When the reaction AlH3(N(CH3)3)* → AlH2(N(CH3)3)* + H* on Al-terminated RuAl(100) precovered with 1.9 tmm per nm² (1.07 nm² cell, tmm: trimethylenemethane) is calculated with rev-vdW-DF2 (remark: this method missed its lab check on clean surfaces' barriers), the Ea from the adsorbed reactant is 0.96 eV, the ETS − E(gas-phase reactant) is -1.18 eV and the TS energy shift, covered minus clean surface, gas-referenced is 0.04 eV. When N2H4(ads) → NH2NH(ads) + H(ads) on Rh(111) at a Cl precoverage of 6.0 nm⁻² (1.01 nm² cell) is calculated with r2SCAN+rVV10//rev-vdW-DF2 (remark: the same calculation in rev-vdW-DF2 missed its lab check on clean surfaces' barriers; the slab's lower magnetic state isn't used), the Ea from the adsorbed reactant is 1.31 eV, the activation energy of the reverse reaction from the separately adsorbed products is 1.05 eV and the TS energy shift, covered minus clean surface, gas-referenced is 0.17 eV. When HCN(ads) → CN(ads) + H(ads) on Al3Sc(111) with mixed Al/Sc termination is calculated with RPBE//rev-vdW-DF2, the Ea from the adsorbed reactant is 1.01 eV and the ETS − E(gas-phase reactant) is 0.12 eV. When the reaction Ti(N(CH3)2)N* → Ti(N(CH3)2)* + N* on N/Ti-terminated TiN(100) is calculated with RPBE//rev-vdW-DF2, the Ea from the adsorbed reactant is 3.34 eV. We ran r2SCAN+rVV10//rev-vdW-DF2 on the reaction cod* → cyclo[CCH2CH2CHCHCH2CH2CH]* + H* on Ir(211) (cod: 1,5-cyclooctadiene) (remark: the same calculation in rev-vdW-DF2 missed its lab check) and found that its Ea from the adsorbed reactant is 0.38 eV and its ETS − E(gas-phase reactant) is -3.40 eV. We ran r2SCAN+rVV10//rev-vdW-DF2 on MoBr3* → MoBr2* + Br* on the Si-terminated tetragonal MoSi2(112) surface (remark: the same calculation in rev-vdW-DF2 missed its lab check) and found that its Ea from the adsorbed reactant is 0.08 eV. We ran optB88-vdW//rev-vdW-DF2 on the dissociation of adsorbed cyclo[CH(O)CHCHCHCH] into adsorbed Cp and O on Mo(110) (remark: the same calculation in rev-vdW-DF2 missed its lab check) and found that its Ea from the adsorbed reactant is 0.20 eV. When the elementary step CCCO* + * → C2* + CO* on Ru(10-15) is calculated with optB88-vdW//rev-vdW-DF2 (remark: the same calculation in rev-vdW-DF2 missed its lab check), the Ea from the adsorbed reactant is 0.25 eV. We ran optB88-vdW//rev-vdW-DF2 on AlHBr2* → AlHBr* + Br* on the Al-terminated Al3Ti(110) surface (remark: the same calculation in rev-vdW-DF2 missed its lab check; the top lies below the separated reactants or products) and found that its Ea from the adsorbed reactant is 0.26 eV and its ETS − E(gas-phase reactant) is -1.80 eV. We ran RPBE//rev-vdW-DF2 on the reaction SiF3CH3* → CH3* + SiF3* on Si-terminated TaSi2(10-12) and found that its Ea from the adsorbed reactant is 2.14 eV and its ETS − E(gas-phase reactant) is 2.22 eV. When WO2Cl2* → WO2Cl* + Cl* on the Si-terminated tetragonal WSi2(112) surface is calculated with rev-vdW-DF2 (remark: this method missed its lab check; it probably has a faster way to split), the Ea from the adsorbed reactant is 0.76 eV and the ETS − E(gas-phase reactant) is -2.18 eV. We ran RPBE//rev-vdW-DF2 on scission of surface-bound CCCC into surface-bound CCC and a carbon adatom on the Si termination of CoSi2(111) (remark: the surface itself rearranges; the saddle has no imaginary mode on a rigid slab) and found that its Ea from the adsorbed reactant is 1.87 eV.